Computed values

BeCuP (R$\bar{3}$m) was studied in PET-OMAD-S (machine-learned potential), where its polycrystalline shear modulus in the Voigt-Reuss-Hill approximation equals 42.74 GPa, its polycrystalline Young's modulus (Hill) equals 115.4 GPa, its elastic tensor component C$_{11}$ equals 194.8 GPa, its elastic tensor component C$_{12}$ equals 108.8 GPa, its elastic tensor component C$_{13}$ equals 90.40 GPa and its elastic tensor component C$_{33}$ equals 188.9 GPa.
Within SevenNet-l3i5 (machine-learned potential), SrAl$_2$SnO$_6$ (R3) is found to have a polycrystalline shear modulus in the Voigt-Reuss-Hill approximation of 81.14 GPa, a polycrystalline Young's modulus (Hill) of 204.3 GPa, an elastic tensor component C$_{11}$ of 305.2 GPa, an elastic tensor component C$_{12}$ of 113.7 GPa, an elastic tensor component C$_{13}$ of 55.63 GPa and an elastic tensor component C$_{33}$ of 236.4 GPa.
Within PET-OMat-S (machine-learned potential), Hf$_2$ZrAgN (P4/mmm) is found to have a polycrystalline shear modulus in the Voigt-Reuss-Hill approximation of 76.56 GPa, a polycrystalline Young's modulus (Hill) of 197.3 GPa, an elastic tensor component C$_{11}$ of 280.1 GPa, an elastic tensor component C$_{12}$ of 103.9 GPa, an elastic tensor component C$_{13}$ of 90.26 GPa and an elastic tensor component C$_{33}$ of 273.2 GPa.
Ni$_6$CoSb (P$\bar{6}$m2) was studied in SevenNet-l3i5 (machine-learned potential), where its polycrystalline shear modulus in the Voigt-Reuss-Hill approximation equals 63.78 GPa, its polycrystalline Young's modulus (Hill) equals 172.9 GPa, its elastic tensor component C$_{11}$ equals 290.0 GPa, its elastic tensor component C$_{12}$ equals 162.1 GPa, its elastic tensor component C$_{13}$ equals 141.6 GPa and its elastic tensor component C$_{33}$ equals 322.7 GPa.
KNaMg$_2$Bi$_2$ (P4mm) was studied in PET-OMat-S (machine-learned potential), where its polycrystalline shear modulus in the Voigt-Reuss-Hill approximation equals 10.32 GPa, its polycrystalline Young's modulus (Hill) equals 26.30 GPa, its elastic tensor component C$_{11}$ equals 45.78 GPa, its elastic tensor component C$_{12}$ equals 8.75 GPa, its elastic tensor component C$_{13}$ equals 11.55 GPa and its elastic tensor component C$_{33}$ equals 24.81 GPa.
Within PET-OMAD-S (machine-learned potential), Ir$_3$Ga$_2$Al (P4/mmm) is found to have a polycrystalline shear modulus in the Voigt-Reuss-Hill approximation of 83.15 GPa, a polycrystalline Young's modulus (Hill) of 221.9 GPa, an elastic tensor component C$_{11}$ of 305.9 GPa, an elastic tensor component C$_{12}$ of 181.9 GPa, an elastic tensor component C$_{13}$ of 182.9 GPa and an elastic tensor component C$_{33}$ of 305.1 GPa.
Within SevenNet-l3i5 (machine-learned potential), AuRhO$_2$ (P6$_3$/mmc) is found to have a polycrystalline shear modulus in the Voigt-Reuss-Hill approximation of 38.55 GPa, a polycrystalline Young's modulus (Hill) of 107.2 GPa, an elastic tensor component C$_{11}$ of 195.4 GPa, an elastic tensor component C$_{12}$ of 119.6 GPa, an elastic tensor component C$_{13}$ of 144.6 GPa and an elastic tensor component C$_{33}$ of 318.0 GPa.
InB$_2$P$_2$Sb (P3m1) was studied in HISS, where its polycrystalline shear modulus in the Voigt-Reuss-Hill approximation equals 74.55 GPa, its polycrystalline Young's modulus (Hill) equals 181.0 GPa, its elastic tensor component C$_{11}$ equals 196.6 GPa, its elastic tensor component C$_{12}$ equals 51.03 GPa, its elastic tensor component C$_{13}$ equals 46.94 GPa and its elastic tensor component C$_{33}$ equals 275.9 GPa.